Computed values

[MACE-MPA-0 (machine-learned potential)] trigonal BeZnS₂ (P3m1), -1.5% (0001) biaxial strain: mean atomic volume = 16.9 Å³ per atom
[HSE06] rhombohedral Ge₃SiO₈ (R-3): computed energy gap = 3.41 eV
[r2SCAN] Cd3InAlO6 (R3m): electron effective mass m* = 0.15 m₀
[HSE06@PBE] Ga8Se5S3 (Cm), -3.6% biaxial strain in the (100) plane, other dimensions held: computed minimum direct energy gap = 2.259 eV